Simulation summary

crystal; case; method; density of states within about 0.4 eV of the Fermi level [states/eV per atom]
A15 IrMo3; point defect Hf_Mo, substituted fraction x = 1/24; r²SCAN; 1.036